How well do first-principles methods describe cubic Laves phase YbFe2 (Fd-3m)?

### Lattice constant a
| source | value | notes |
|---|---|---|
| r2SCAN | 7.303 Å | calculated |
| expt. | 7.244 Å | C15 Laves, X-ray diffraction |
| expt. | 7.239 Å | MgCu2 type (C15) |